First-principles data

At the r²SCAN+rVV10 level, the 6-cation-layer free-standing (001) slab of α-PbO2-structured GeO2 (Pbcn) (indexed on a 4.3 × 5.3 × 4.8 Å cell, 2×1 cell, with 2 H2O taken up on each face per 46 Å² cell) (remark: not checked against measurements) shows a percentage change from bulk in the separation of cation layers 1 and 2 (labelled from the surface inwards, mean of upper and lower faces) of 0.2 %, a percentage change from bulk in the separation of cation layers 2 and 3 (labelled from the surface inwards, mean of upper and lower faces) of 0.2 % and a percentage change from bulk in the separation of cation layers 3 and 4 (labelled from the surface inwards, mean of upper and lower faces) of -0.1 %.
At the r²SCAN+rVV10 level, a T-phase (P42/nmc) HfO2 (100) film with 3 layers of metal ions and vacuum on both sides (indexed on a 3.6 × 3.6 × 5.2 Å cell, bare) (remark: this method missed its lab check; the film left that phase as it relaxed, and what it became depends on the search) shows an interlayer relaxation between cation layers 1 and 2 relative to the bulk (numbered from the surface with the higher vacuum level) of -11.1 % and an interlayer relaxation between cation layers 2 and 3 relative to the bulk (numbered from the surface with the higher vacuum level) of -3.6 %.